DFT results

r2SCAN meta-GGA gives monoclinic ordered Hg0.5Cd0.5P2 (space group #7) an electronic dielectric constant of 10.14.
r2SCAN meta-GGA predicts that orthorhombic ScSeCl (space group #59) has an electronic dielectric constant of 5.51.
r2SCAN meta-GGA predicts that cubic Ca3AsN has an electronic dielectric constant of 7.81, a lowest Γ-point optical vibrational wavenumber of 98 cm^-1, a highest zone-centre phonon wavenumber with the longitudinal-optical (LO) correction of 476 cm^-1 and an average frequency ω_avg of the polar lattice vibrations of 110 cm^-1.
r2SCAN meta-GGA predicts that monoclinic ScAg2LuO4 (space group #10) has an electronic dielectric constant of 5.13, a lowest Γ-point optical vibrational wavenumber of 50 cm^-1 and a highest zone-centre phonon wavenumber with the longitudinal-optical (LO) correction of 661 cm^-1.
r2SCAN meta-GGA gives corundum-type Ta2Mg4O9 an electronic dielectric constant of 3.59, a lowest Γ-point optical vibrational wavenumber of 77 cm^-1 and a highest zone-centre phonon wavenumber with the longitudinal-optical (LO) correction of 818 cm^-1.
r2SCAN meta-GGA predicts that triclinic NbGa3Ra3Si2O14 (space group #1) has an electronic dielectric constant of 3.42, a lowest Γ-point optical vibrational wavenumber of 65 cm^-1, a highest zone-centre phonon wavenumber with the longitudinal-optical (LO) correction of 1035 cm^-1 and an average frequency ω_avg of the polar lattice vibrations of 140 cm^-1.
r2SCAN meta-GGA gives BaCuBr3 (space group Cc) an electronic dielectric constant of 3.78.
r2SCAN meta-GGA predicts that rhombohedral Ca2BN5 (space group #166) has an electronic dielectric constant of 3.23, a lowest Γ-point optical vibrational wavenumber of 41 cm^-1 and a highest zone-centre phonon wavenumber with the longitudinal-optical (LO) correction of 2247 cm^-1.
r2SCAN meta-GGA gives half-Heusler MgLiSb (space group #216) an electronic dielectric constant of 9.94, a lowest Γ-point optical vibrational wavenumber of 149 cm^-1, a highest zone-centre phonon wavenumber with the longitudinal-optical (LO) correction of 276 cm^-1 and an average frequency ω_avg of the polar lattice vibrations of 149 cm^-1.
r2SCAN meta-GGA predicts that rhombohedral CaHfB2O6 (space group #148) has an electronic dielectric constant of 3.20, a lowest Γ-point optical vibrational wavenumber of 154 cm^-1 and a highest zone-centre phonon wavenumber with the longitudinal-optical (LO) correction of 1398 cm^-1.
r2SCAN meta-GGA gives triclinic VGa2TlSe6 (space group #1) an electronic dielectric constant of 9.08.
r2SCAN meta-GGA gives Tl2PbMo2O8 (space group R-3m) an electronic dielectric constant of 4.45.
r2SCAN meta-GGA predicts that rhombohedral La4O5Cl2 (space group #166) has an electronic dielectric constant of 3.82.
HSE06 hybrid DFT gives rhombohedral K2MgC2O6 (space group #166) an electronic dielectric constant of 2.39, a lowest Γ-point optical vibrational wavenumber of 71 cm^-1 and a highest zone-centre phonon wavenumber with the longitudinal-optical (LO) correction of 1609 cm^-1.
r2SCAN meta-GGA gives rhombohedral Tl3SbS3 (space group #160) an electronic dielectric constant of 10.38.
r2SCAN meta-GGA predicts that rhombohedral ordered Ba0.5Ca0.5TiO3 (space group #146) has an electronic dielectric constant of 5.35, a lowest Γ-point optical vibrational wavenumber of 107 cm^-1, a highest zone-centre phonon wavenumber with the longitudinal-optical (LO) correction of 813 cm^-1 and an average frequency ω_avg of the polar lattice vibrations of 169 cm^-1.
r2SCAN meta-GGA gives monoclinic ScAu2LuO4 (space group #10) an electronic dielectric constant of 6.01, a lowest Γ-point optical vibrational wavenumber of 37 cm^-1 and a highest zone-centre phonon wavenumber with the longitudinal-optical (LO) correction of 680 cm^-1.
r2SCAN meta-GGA gives trigonal ScCuSe2 (space group #156) an electronic dielectric constant of 10.57, a lowest optic-mode frequency ω_opt,min of 83 cm^-1, a highest zone-centre phonon wavenumber with the longitudinal-optical (LO) correction of 294 cm^-1, a maximum refractive index n over all polarization directions of 3.28 and a largest principal Born effective charge of Sc of 4.65 e.
r2SCAN meta-GGA predicts that BaZnF4 (space group I41/a) has an electronic dielectric constant of 2.25, a lowest Γ-point optical vibrational wavenumber of 48 cm^-1 and a highest zone-centre phonon wavenumber with the longitudinal-optical (LO) correction of 498 cm^-1.
r2SCAN meta-GGA gives orthorhombic FeS2 an electronic dielectric constant of 15.28, a lowest optic-mode frequency ω_opt,min of 212 cm^-1, a highest zone-centre phonon wavenumber with the longitudinal-optical (LO) correction of 458 cm^-1, a maximum refractive index n over all polarization directions of 4.07 and an average Born effective charge of Fe of -3.45 e. Measurements on FeS2 (Pa-3) find an electronic permittivity of 21.32 (infrared reflectivity oscillator fit).
r2SCAN meta-GGA predicts that geikielite (MgTiO3) (space group R-3) has an electronic dielectric constant of 4.38, a lowest Γ-point optical vibrational wavenumber of 227 cm^-1 and a highest zone-centre phonon wavenumber with the longitudinal-optical (LO) correction of 815 cm^-1.
r2SCAN meta-GGA predicts that BaMgF4 (space group Cmc21) has an electronic dielectric constant of 2.23, a lowest Γ-point optical vibrational wavenumber of 55 cm^-1, a highest zone-centre phonon wavenumber with the longitudinal-optical (LO) correction of 569 cm^-1 and an average frequency ω_avg of the polar lattice vibrations of 80 cm^-1.
r2SCAN meta-GGA gives triclinic MgPbAgF5 (space group #2) an electronic dielectric constant of 3.07, a lowest Γ-point optical vibrational wavenumber of 23 cm^-1 and a highest zone-centre phonon wavenumber with the longitudinal-optical (LO) correction of 543 cm^-1.
r2SCAN meta-GGA predicts that orthorhombic NbRb3Te4 (space group #62) has an electronic dielectric constant of 4.97.